Simulation summary

Q: What does MVS give for Fe substituting for V in Mg2VO4 (Fd-3m) (1 in 4)?
A: The electronic density of states near the Fermi level (within about 0.4 eV) is 0.275 states/eV per atom, the spin polarization near the Fermi level is 95.11 %, the net magnetic moment of the simulation cell (spin only) is 7 μB and the largest single-site spin moment (m_max) is 4.076 μB.

Q: What does TASK give for B11 AgTi (P4/nmm)?
A: The electronic density of states near the Fermi level (within about 0.4 eV) is 0.447 states/eV per atom.